Computed values

Compound & Space group & System & Functional & Result \\
\hline
Fe5SnN6 & C2/m & - & DFT (LDA) & density of states within about 0.4 eV of the Fermi level 0.919 states/eV per atom; spin polarisation near the Fermi level -54.65 %; largest spin moment on one atom 2.861 μB \\
WNb2ReS8 & Pmm2 & -2% biaxial strain in the (001) plane & rev-vdW-DF2 & density of states within about 0.4 eV of the Fermi level 0.281 states/eV per atom; energy relative to the unstrained cell 7.315 meV/atom; mean in-plane stress, positive in tension -3.118 GPa \\
monoclinic ZrPtS$_{2}$Te$_{2}$ & Cm, #8 & - & DFT (PBE) & density of states within about 0.4 eV of the Fermi level 0.232 states/eV per atom \\
monoclinic CrMn$_{3}$O$_{8}$ & C2/m, #12 & uniaxial strain ∥ [001]: -1.6% & DFT (PBE) & density of states within about 0.4 eV of the Fermi level 0.288 states/eV per atom; spin polarisation near the Fermi level -44.97 %; largest spin moment on one atom 2.528 μB; energy relative to the unstrained cell 0.715 meV/atom; uniaxial stress, positive in tension -1.635 GPa \\